Computed values

With r2SCAN+rVV10, we obtain for triclinic SrAg2PbCl8 (No. 2) a number of 4d electrons per silver atom in filled states of 9.5, a centroid of the occupied Ag 4d PDOS (E_VBM = 0) of -3.32 eV, a number of 6s electrons per lead atom in filled states of 2.0, a centroid of the occupied Pb 6s PDOS (E_VBM = 0) of -6.34 eV, a number of 6p electrons per lead atom in filled states of 1.2 and a number of 3p electrons per chlorine atom in filled states of 5.5.
Calculations on monoclinic HfTiRh2Bi2 (No. 6) with r2SCAN meta-GGA yield a number of 5d electrons per hafnium atom in filled states of 2.9, a centroid of the occupied Hf 5d PDOS (E_VBM = 0) of -2.37 eV, a number of 3d electrons per titanium atom in filled states of 2.8, a centroid of the occupied Ti 3d PDOS (E_VBM = 0) of -1.65 eV, a number of 4d electrons per rhodium atom in filled states of 8.4 and a centroid of the occupied Rh 4d PDOS (E_VBM = 0) of -2.84 eV.
With r2SCAN meta-GGA, we obtain for BaAu4In2 (I4/mcm) a number of 5p electrons per barium atom in filled states of 6.0, a normalized first moment of the occupied Ba 5p projected density of states about EF of -14.14 eV, a number of 5d electrons per gold atom in filled states of 9.7, a normalized first moment of the occupied Au 5d projected density of states about EF of -4.67 eV, a number of 5s electrons per indium atom in filled states of 1.4 and a normalized first moment of the occupied In 5s projected density of states about EF of -5.81 eV.
Calculations on Sr2Rh4ZnGe3 (P-4m2) with r2SCAN meta-GGA yield a number of 4d electrons per rhodium atom in filled states of 8.6, a normalized first moment of the occupied Rh 4d projected density of states about EF of -2.62 eV, a number of 3d electrons per zinc atom in filled states of 10, a normalized first moment of the occupied Zn 3d projected density of states about EF of -7.32 eV, a number of 4s electrons per germanium atom in filled states of 1.5 and a normalized first moment of the occupied Ge 4s projected density of states about EF of -9.20 eV.
Calculations on orthorhombic AgGa3Al6 (No. 36) with r2SCAN meta-GGA yield a number of 4d electrons per silver atom in filled states of 9.7, a normalized first moment of the occupied Ag 4d projected density of states about EF of -5.74 eV, a number of 4s electrons per gallium atom in filled states of 1.1, a normalized first moment of the occupied Ga 4s projected density of states about EF of -5.85 eV, a number of 4p electrons per gallium atom in filled states of 2.0 and a normalized first moment of the occupied Ga 4p projected density of states about EF of -3.86 eV.
Calculations on cubic TiNbMnFe (No. 216) with r2SCAN meta-GGA yield a number of 3d electrons per iron atom in filled states of 6.9 and a normalized first moment of the occupied Fe 3d projected density of states about EF of -2.23 eV.
With r2SCAN meta-GGA, we obtain for NaTiSe2 (R-3m) a number of 3d electrons per titanium atom in filled states of 2.7, a normalized first moment of the occupied Ti 3d projected density of states about EF of -2.62 eV, a number of 4p electrons per selenium atom in filled states of 4.9 and a normalized first moment of the occupied Se 4p projected density of states about EF of -3.63 eV.
Calculations on cubic CuAl5Te8 (No. 216) with r2SCAN+rVV10 yield a number of 3d electrons per copper atom in filled states of 9.8, a centroid of the occupied Cu 3d PDOS (E_VBM = 0) of -1.98 eV, a number of 3p electrons per aluminum atom in filled states of 1.9, a number of 5s electrons per tellurium atom in filled states of 1.7, a centroid of the occupied Te 5s PDOS (E_VBM = 0) of -11.22 eV and a number of 5p electrons per tellurium atom in filled states of 4.4.